DFT results

[DD-r2SCAN] monoclinic HfO2 (P21/c), Lu on Hf's site, net spin 2 μB at charge +1 and 1 μB at charge 0 (remark: the same atoms are lower as another defect; from an extrapolated curve; such values missed their lab check): relaxation energy (charge +1, from the geometry of charge 0) = 1.04 eV, Huang Rhys factor (charge +1, from the geometry of charge 0) = 32
[HISS] α-quartz silica (P3_221), Cu_{i} center, overall spin moment 1 μB when the defect charge is 0, 0 μB when it is -1, metastable arrangement when it is -1 (remark: one charge is never the lowest (negative U); such values missed their lab check): relaxation energy (charge 0, from the geometry of charge -1) = 1.59 eV, Huang Rhys factor (charge 0, from the geometry of charge -1) = 45, effective phonon energy (charge 0, along the 0/-1 configuration coordinate) = 30 meV, relaxation energy (charge -1, from the geometry of charge 0) = 1.70 eV, Huang Rhys factor (charge -1, from the geometry of charge 0) = 43, effective phonon energy (charge -1, along the 0/-1 configuration coordinate) = 34 meV
[HSE06] beta-silicon nitride, Y_{Si} center, net spin moment: 1 μB for charge 0, 0 μB for charge -1 (remark: from an extrapolated curve; such values missed their lab check): relaxation energy (charge 0, from the geometry of charge -1) = 0.67 eV, Huang Rhys factor (charge 0, from the geometry of charge -1) = 9.4
[HSE06] c-silicon, Cl_{i} center, net spin moment: 0 μB for charge +1, 1 μB for charge 0 (remark: depends on the cell's size; such values missed their lab check): relaxation energy (charge +1, from the geometry of charge 0) = 0.03 eV, Huang Rhys factor (charge +1, from the geometry of charge 0) = 1.1, effective phonon energy (charge +1, along the +1/0 configuration coordinate) = 28 meV, relaxation energy (charge 0, from the geometry of charge +1) = 0.02 eV, Huang Rhys factor (charge 0, from the geometry of charge +1) = 0.96, effective phonon energy (charge 0, along the +1/0 configuration coordinate) = 23 meV
[DD-r2SCAN] wurtzite gallium nitride, Sb_{Ga} center, net spin moment: 1 μB for charge +1, 0 μB for charge 0 (remark: such values missed their lab check): relaxation energy (charge +1, from the geometry of charge 0) = 1.43 eV, relaxation energy (charge 0, from the geometry of charge +1) = 0.73 eV
[HISS] IGZO (InGaZnO4) (P2/m), Ga_{i} center, ordered cation arrangement, net magnetization 1 μB (q = +2), 0 μB (q = +1), local-minimum rather than ground-state structure for q = +2 (remark: one charge is never the lowest (negative U); the same atoms are lower as another defect; such values missed their lab check): relaxation energy (charge +2, from the geometry of charge +1) = 1.09 eV, Huang Rhys factor (charge +2, from the geometry of charge +1) = 21, effective phonon energy (charge +2, along the +2/+1 configuration coordinate) = 47 meV, relaxation energy (charge +1, from the geometry of charge +2) = 0.88 eV, Huang Rhys factor (charge +1, from the geometry of charge +2) = 18, effective phonon energy (charge +1, along the +2/+1 configuration coordinate) = 45 meV
[r²SCAN] wurtzite AlN (P63mc), Be on Al's site next to a vacancy of Al, net spin 1 μB at charge +1 and 0 μB at charge 0, in a metastable form at charge 0 (remark: the same atoms are lower as another defect; such values missed their lab check): relaxation energy (charge +1, from the geometry of charge 0) = 0.54 eV, Huang Rhys factor (charge +1, from the geometry of charge 0) = 8.0, effective phonon energy (charge +1, along the +1/0 configuration coordinate) = 54 meV, relaxation energy (charge 0, from the geometry of charge +1) = 0.61 eV, Huang Rhys factor (charge 0, from the geometry of charge +1) = 8.5, effective phonon energy (charge 0, along the +1/0 configuration coordinate) = 61 meV
[HISS] m-zirconia, V_{O} center, oxygen site having 4 zirconium neighbours, mean distance 2.21 Å, excess of spin-up over spin-down worth 0 μB at charge 0 and 1 μB at charge -1 (remark: such values missed their lab check): relaxation energy (charge 0, from the geometry of charge -1) = 0.78 eV, Huang Rhys factor (charge 0, from the geometry of charge -1) = 16, effective phonon energy (charge 0, along the 0/-1 configuration coordinate) = 39 meV, effective phonon energy (charge -1, along the 0/-1 configuration coordinate) = 38 meV